Simulation summary

At the rev-vdW-DF2 level, the reaction SiF3* → SiF2* + F* on Pt(111) (remark: this method missed its lab check) shows an activation energy from the adsorbed reactant of 1.73 eV.

At the RPBE//rev-vdW-DF2 level, the reaction AlCpCl* → Al(Cp)* + Cl* on Al-terminated NiAl(100) (remark: an adsorbate's ring lies on the surface, and has nearly left its metal) shows an activation energy from the adsorbed reactant of 0.41 eV.

At the optB88-vdW//rev-vdW-DF2 level, the reaction AlH2(dmap)* → AlH2* + dmap* on Al/Cu-terminated θ-CuAl2(101) (dmap: 1-dimethylamino-2-propoxide) (remark: the same calculation in rev-vdW-DF2 missed its lab check; a bond is so stretched that an adsorbate may be little more than its pieces; the barrier may be far too high, as the path may not begin at the reactant's lowest pose; DFT didn't follow the whole path) shows an activation energy from the adsorbed reactant of 0.90 eV.

According to r2SCAN+rVV10//rev-vdW-DF2, HCO* dissociation to CO* + H* over Si-terminated HfSi(210) (lattice constants b < c < a) (remark: the same calculation in rev-vdW-DF2 missed its lab check) has an activation energy from the adsorbed reactant of 0.68 eV.

At the r2SCAN+rVV10//rev-vdW-DF2 level, the reaction RuO(cymene)* → Ru(cymene)* + O* on Ru(10-15) precovered with 8.9 O per nm² (1.69 nm² cell, cymene: p-cymene) (remark: the same calculation in rev-vdW-DF2 missed its lab check on clean surfaces' barriers; the layer rearranges into a higher form than its reference, and a lower one may exist; the layer has a lower arrangement that the search missed; the search may have missed a lower arrangement of the layer) shows an activation energy from the adsorbed reactant of 0.47 eV.

At the rev-vdW-DF2 level, the reaction Ir(EtCp)(cod)* → Ir(cyclo[CCH2CH2CHCHCH2CH2CH])(EtCp)* + H* on Ir(100) (cod: 1,5-cyclooctadiene) (remark: this method missed its lab check) shows an activation energy from the adsorbed reactant of 0.67 eV and an apparent activation energy relative to the gas-phase reactant of -1.13 eV.

At the RPBE//rev-vdW-DF2 level, the reaction CH3NH2* → CH3* + NH2* on Mo/Si-terminated tetragonal MoSi2(110) shows an activation energy from the adsorbed reactant of 2.40 eV and an apparent activation energy relative to the gas-phase reactant of 1.71 eV.

According to optB88-vdW//rev-vdW-DF2, the reaction Zr(CH3)Cp2* → ZrCp2* + CH3* on Si-terminated ZrSi2(021) (axes c < a < b) (remark: the same calculation in rev-vdW-DF2 missed its lab check) has an activation energy from the adsorbed reactant of 0.55 eV.

At the optB88-vdW//rev-vdW-DF2 level, SiH3N(CH3)2* scission to SiH2N(CH3)2* + H* over Ni-terminated δ-phase Ni2Si (100) (lattice axes b < a < c) carrying 2.9 preadsorbed CH2CHCH2 per nm² (1.05 nm² cell) (remark: the same calculation in rev-vdW-DF2 missed its lab check on clean surfaces' barriers; the layer rearranges into a higher form than its reference, and a lower one may exist; it may split as it lands; the top lies below the separated reactants or products) shows an activation energy from the adsorbed reactant of -0.02 eV.

At the RPBE//rev-vdW-DF2 level, the reaction PtCl2(CO)2* → PtCl2(CO)* + CO* on Si-terminated PtSi(011) (axes b < a < c) precovered with 15.8 Si per nm² (1.58 nm² cell) (remark: the surface itself rearranges; an adsorbed state may be short-lived; the search may have missed a lower arrangement of the layer; only an estimate, as no saddle converged) shows an activation energy from the adsorbed reactant of 0.37 eV.

According to optB88-vdW//rev-vdW-DF2, the reaction NbCl5* → NbCl4* + Cl* on Si-terminated NbSi2(10-12) precovered with 6.5 CH3 per nm² (1.53 nm² cell) (remark: the same calculation in rev-vdW-DF2 missed its lab check on clean surfaces' barriers; the surface itself rearranges; includes a transfer of charge that depends on the cell, and is probably overstated; the layer rearranges into a higher form than its reference, and a lower one may exist; may include a further rebuilding of the surface; getting through the layer probably has a higher barrier) has an activation energy from the adsorbed reactant of 1.25 eV.

According to rev-vdW-DF2, the reaction SiBr3Cl* → SiBr2Cl* + Br* on Sc/Si-terminated ScSi(010) (axes c < a < b) (remark: this method missed its lab check; it probably has a faster way to split; the saddle is mainly another motion than the bond's breaking) has an activation energy from the adsorbed reactant of 0.00 eV and an apparent activation energy relative to the gas-phase reactant of -3.23 eV.

According to optB88-vdW//rev-vdW-DF2, the reaction AlH(Cp)* → AlH* + (Cp)* on Al-terminated Ni2Al3(10-11) (remark: the same calculation in rev-vdW-DF2 missed its lab check) has an activation energy from the adsorbed reactant of 0.35 eV.

According to r2SCAN+rVV10//rev-vdW-DF2, the reaction [CH3][N]1[SiH]2[N]([CH3])[C]12[CH3]* → cyclo[C(CH3)N(CH3)SiHN(CH3)]* on Co(0001) (remark: the same calculation in rev-vdW-DF2 missed its lab check; it probably has a faster way to split; an earlier saddle may be higher; further bonds break past the saddle) has an activation energy from the adsorbed reactant of 0.68 eV and an apparent activation energy relative to the gas-phase reactant of -3.03 eV.

At the rev-vdW-DF2 level, the reaction MoO2F2* → MoO2F* + F* on Mo(110) precovered with 10.7 CO per nm² (1.12 nm² cell) (remark: this method missed its lab check on clean surfaces' barriers; the barrier may be too high, as the path starts above the reactants' lowest state; the layer rearranges into a higher form than its reference, and a lower one may exist) shows an activation energy from the adsorbed reactant of 1.42 eV and an E_TS(covered) − E_TS(clean), both relative to the gas phase of 2.59 eV.

According to RPBE//rev-vdW-DF2, the reaction AlHCl2* → AlCl2* + H* on Al/Cu-terminated η2-CuAl(001) (axes b < c < a) has an activation energy from the adsorbed reactant of 0.80 eV and an apparent activation energy relative to the gas-phase reactant of -0.50 eV.